Calculated properties

| Compound | Symmetry | Functional | Bulk modulus K [GPa] |
|---|---|---|---|
| CdZnSe2 | P3m1 | DFT-PBEsol | 56 |